* a free-standing (001) film of 8 cation layers cut from polar orthorhombic (Pca21) HfO2, polar axis c, 1×2 cell, with 1 × (O²⁻ added on the positive face and O²⁻ taken off on the negative face) per 52 Å² cell: r2SCAN+rVV10 (remark: not checked against measurements) mean d(M–O_2c) at the P⁻ surface 2.00 Å, average net Bader charge of O with 2 cation neighbors at the P− surface -1.23 e, mean d(M–O_3c) at the P⁻ surface 2.15 Å, average net Bader charge of O with 3 cation neighbors at the P− surface -1.34 e, mean d(M–O_4c) at the P⁻ surface 2.19 Å, average net Bader charge of O with 4 cation neighbors at the P− surface -1.36 e
* vacuum-separated ZrO2 (100) slab containing 6 cation planes and constructed from the antipolar orthorhombic structure (space group Pbca), indexing cell 10.1 × 5.3 × 5.1 Å, biaxial strain: -1.5%, adsorbates: none: r2SCAN+rVV10 (remark: not checked against measurements) ⟨M–O⟩ bond length of 2-coordinated surface O atoms 1.99 Å, mean Bader charge q_B of μ_2-O at the surface -1.24 e, ⟨M–O⟩ bond length of 4-coordinated surface O atoms 2.21 Å, mean Bader charge q_B of μ_4-O at the surface -1.37 e